{"compound": "pristine W(110)", "system": "reaction Hf(NMe2)4 → C8H23HfN4* + H* (by C-H scission; Hf(NMe2)4 = tetrakis(dimethylamido)hafnium) at a full inhibitor layer of trichloro(propyl)silane (bound by Si(nPr)Cl3 → SiC3H7* + 3 Cl*; 1.3 per nm²), less one molecule per cell,, surface cell area 1.48 nm²", "method": "rev-vdW-DF2//r²SCAN+rVV10", "remark": "not checked against measurements; the inhibitors move aside, over an unknown barrier", "transition-state energy (relative to the separated reactants) [eV]": -2.93, "activation barrier (from the adsorbed state) [eV]": 0.36, "shift of the transition-state energy by the inhibitor (inhibited less uninhibited surface, each at its best site) [eV]": 0.11, "reaction energy (from the separated reactants to the adsorbed products) [eV]": -3.80}
{"compound": "amorphous Si3N4 with 4.3 NH2 and 4.3 NH per nm²", "system": "reaction N-H* + TiCl4 → N-TiCl3* + HCl at a full inhibitor layer of acetic acid (bound by AcOH + NH2* → C2H3O2* + NH3; 4.3 per nm²), less one molecule per cell,, 1.16 nm² cell", "method": "rev-vdW-DF2//r²SCAN+rVV10", "remark": "not checked against measurements; its edge-sharing tetrahedra may be unusually reactive; one patch of a glass that a learned potential made; the slab has a lower form", "transition-state energy (relative to the separated reactants) [eV]": 0.10, "activation barrier (from the adsorbed state) [eV]": 1.24, "reaction energy (from the separated reactants to the adsorbed products) [eV]": -0.14, "reaction energy (from the separated reactants to the separated products) [eV]": -0.17}
{"compound": "amorphous Al₂O₃ with 7.2 OH per 100 Å² of surface", "system": "reaction [C6H5N]H* + Mo(NtBu)2(NMe2)2 → [C6H5N]Mo(NtBu)2(NMe2)* + HNMe2 (Mo(NtBu)2(NMe2)2 = bis(tert-butylimido)bis(dimethylamido)molybdenum) at a full inhibitor layer of aniline (bound by aniline + OH* → C6H6N* + H2O; 4.5 per nm²), less one molecule per cell,, surface cell area 1.11 nm²", "method": "optB88-vdW//r²SCAN+rVV10", "remark": "not checked against measurements; one patch of a glass that a learned potential made; the slab has a lower form", "transition-state energy (relative to the separated reactants) [eV]": 1.56, "reaction energy (from the separated reactants to the adsorbed products) [eV]": 1.17, "reaction energy (from the separated reactants to the separated products) [eV]": 1.09}
{"compound": "pristine Ru(0001)", "system": "reaction HfCp(NMe2)3 → C11H22HfN3* + H* (by C-H scission; HfCp(NMe2)3 = (cyclopentadienyl)tris(dimethylamido)hafnium) at a full inhibitor layer of thiophene (bound by thiophene → C4H4S*; 2.5 per nm²), surface cell area 1.57 nm²", "method": "rev-vdW-DF2//r²SCAN+rVV10", "remark": "not checked against measurements", "transition-state energy (relative to the separated reactants) [eV]": -0.06, "activation barrier (from the adsorbed state) [eV]": 0.77, "shift of the transition-state energy by the inhibitor (inhibited less uninhibited surface, each at its best site) [eV]": 2.27, "reaction energy (from the separated reactants to the adsorbed products) [eV]": -0.13}